Formula, Symmetry, System, Method, Remark, Isotropic ⁶⁷Zn hyperfine coupling a [MHz], Axial ⁶⁷Zn hyperfine coupling b (A∥ = a + 2b) [MHz]
wurtzite OZn, P6_3mc, "N–S complex (N(O)–S(O)), charge +2, spin 1/2, about C1 symmetry, nucleus: Zn with 3 O at 1.95 to 1.97 Å and 1 N at 2.05 Å, 2.05 Å from the atom with the most spin", DD-PBE0 on HSE06 geometries, the isotropic part lacks core polarization, -9.71, 1.14
β-Ga2O3, -, "Mg–Zn complex (Mg(Ga)–Zn(Ga)), charge -1, spin 1/2, on the Ga site with 4 O at a mean 1.84 Å and the Ga site with 6 O at a mean 2.00 Å, about C1 symmetry, nucleus: Zn with 4 O at 1.89 to 1.99 Å, part of the defect, 1.99 Å from the atom with the most spin", PBEsol on HSE06 geometries, the isotropic part lacks core polarization, -12.9, -2.93
InGaZnO4, P2/m, "W on In's site next to Zn on Ga's site, Ga and Zn ordered in rows, charge 0, spin 1, on the In site with 6 O at a mean 2.19 Å, about Cs symmetry, nucleus: Zn with 4 O at 1.93 to 2.05 Å, 3.56 Å from the atom with the most spin, mean of 2 alike", r2SCAN on HSE06 geometries, sensitive to the k-mesh; the isotropic part lacks core polarization, 3.01, 0.17
wurtzite GaN, P6_3mc, "Li–Zn complex (Li(Ga)–Zn(Ga)), charge -1, spin 1, about Cs symmetry, nucleus: Zn with 4 N at 2.00 to 2.03 Å, part of the defect, 3.29 Å from the atom with the most spin", HSE06, the isotropic part lacks core polarization, -12.2, -1.71
BN, F-43m, "Zn on B's site, charge 0, spin 1/2, about C3v symmetry, nucleus: Zn with 4 N at 1.80 to 1.86 Å, part of the defect, 1.86 Å from the atom with the most spin", HSE06, the isotropic part lacks core polarization, -49.4, 18.0
wurtzite AlN, P6_3mc, "Zn–Zn complex (Zn(Al)–Zn(Al)), charge -1, spin 1/2, about Cs symmetry, nucleus: Zn with 4 N at 1.97 to 2.10 Å, part of the defect, 2.1 Å from the atom with the most spin", r2SCAN on HSE06 geometries, the isotropic part lacks core polarization, -36.3, 7.46
alpha-Al2O3, R-3c, "F–Zn complex (F(O)–Zn(Al)), charge +1, spin 1/2, about C1 symmetry, nucleus: Zn with 4 O at 1.88 to 2.17 Å, part of the defect, 2.4 Å from the atom with the most spin", HSE06, the isotropic part lacks core polarization, -20.8, -3.17
beta-CSi, -, "substitutional Zn impurity at the Si site, 3C polytype, charge +1, spin 3/2, about Td symmetry, nucleus: Zn with 4 C at 2.07 Å, part of the defect, 2.07 Å from the atom with the most spin", r2SCAN on HSE06 geometries, the isotropic part lacks core polarization, -40.0, 0.00